Simulation summary

At the r2SCAN level, Mo5Ta7 (P4/mmm) shows a r2SCAN square-wire resistivity ρ (w = 8 nm, T = 300 K) of 17.6 uOhm cm.
According to r²SCAN+rVV10, Bi2Sr5Sb2 (Cmce) has a mass density of 5.61 g cm⁻³, an energy relative to competing phases of 8 meV/atom and an atomization energy per atom of 3.44 eV per atom.
At the r²SCAN+U level, V3Sr2O8 (C2/m) (remark: the magnetic order is undecided) shows a net spin moment of 0.2 Bohr magnetons per atom.
At the r²SCAN+rVV10 level, BaIn4Te7 (Pc) shows a net spin moment of 0.0 Bohr magnetons per atom.
At the r2SCAN level, double perovskite EuSr2SbO6 shows a largest local moment of 5.91 μ_B, a μ_0M_s of 0.48 T and an energy of the lowest non-ferromagnetic order relative to the ferromagnetic state of 2 meV per magnetic atom.
According to rev-vdW-DF2, NbSe5 (C2/m) has a mass density of 5.76 g cm⁻³, an energy relative to competing phases of 94 meV/atom and a N(EF) of 0.37 per eV per atom.
At the PBEsol+DMFT at 300 K, paramagnetic, with an assumed rate for phonons level, Sr2MnRuO6 (I4/m) (double counting: following, bands: pbesol, kelvin: 300) (remark: sensitive to the assumed scattering) shows a paramagnetic DMFT Seebeck coefficient at 300 K of 80.7 uV/K.
At the HSE06 level, SnBaTl2Te4 (I-42m) shows a calculated smallest direct gap of 1.17 eV.
According to r2SCAN, the (3-1-21) facet of Al6Fe10B (P-31m) has an electron work function of 4.3 eV.
According to a photodiode's simulation (drift-diffusion, with HSE06's gap and carriers and r²SCAN's spectrum), ZnBeSi2P4 (I-42m) (wavelength: 940, thickness: 600, diameter: 5, bias: 1.2, gap: HSE06, bands: hse06) (remark: for evenly absorbed light, since the calculation absorbs none) has a photodetector bandwidth of 79.32 GHz and a saturation current density J_sat of 30896.4 A/cm².
According to r²SCAN, from the optical spectrum, Li2Sr2Mg15 (R-3m) has a Drude plasma frequency of 4.20 eV.
At the r2SCAN level, Pd7La3Ge4 (C2/m) shows an a* minus b* in the CIE L*a*b* colour space of -3.7.
According to r²SCAN, Reuss's bound at 300 K, ZnNiY2 (Amm2) has a bulk modulus in the Reuss approximation at T = 300 K from the r2SCAN meta-GGA of 64.1 GPa.
At the r²SCAN+rVV10 level, AsPO5 (P212121) shows a frequency of the lowest Γ-point optical mode of 51 cm⁻¹ and a highest zone-centre vibrational frequency including the LO shift of 1184 cm⁻¹.
At the HSE06 level, Sm6SbO12 (R-3) (remark: 4f levels left out) shows a calculated band gap of 1.6 eV.
At the r2SCAN level, VCa3N3 (Cmcm) shows a largest principal value of the r2SCAN BTE lattice thermal conductivity tensor at 300 K of 9.83 W/m-K.
At the AMSET without the carriers' screening of phonons (r²SCAN's bands fitted to HSE06's, with spin-orbit coupling) level, GaYBa2Te5 (Cmc21) shows an AMSET electron drift mobility at T = 300 K of 67 cm² V⁻¹ s⁻¹, an AMSET-calculated power factor (PF) at 300 K, maximised over electron concentration of 2.8 μW/(cm K²), an AMSET thermopower at n = 10¹⁹ cm⁻³ and T = 300 K of -173 uV/K, a maximum n-type thermoelectric figure of merit at 300 K for an assumed κL of 0.07, an electron mobility μe at 300 K along the second-highest-mobility axis (AMSET) of 65 cm² V⁻¹ s⁻¹ and a polar optical phonon scattering rate of electrons in the pure crystal at 300 K of 94.4 per ps.
At the r2SCAN level, Ta3Ba2O9 (P-3m1) shows a ΔEf of -3.2 eV per atom.
At the phonons alone in r²SCAN, at 300 K level, LaMgNi2Ge2 (P-3m1) shows an electron MFP at 300 K from r²SCAN of 3.3 nm.
According to HSE06, Cd3HgTe4 (I-42m) has a calculated band gap of 1.1 eV. As measured, Cd0.75Hg0.25Te (alloy, F-43m) has an optical gap of 1.03 eV (film, electrodeposited, annealed at 300 C, optical absorption).
According to r2SCAN, the (221) surface of HfRh (Pm-3m) has an electron work function of 3.7 eV.
At the HSE06 level, Ga2SiTe (Pna21) shows a calculated smallest direct gap of 1.18 eV, a calculated Eg^SOC of 1.05 eV, a mass density of 4.72 g cm⁻³ and an energy relative to competing phases of 38 meV/atom.
According to r2SCAN, CaGeN (P-3m1) has a bulk modulus B of 76 GPa.
According to PBEsol, ZrTa2B4 (Immm) (compare: mixture) has a GGA-PBEsol atomic volume of 10.64 Å3/atom and an E_f (PBEsol) of -0.943 eV per atom.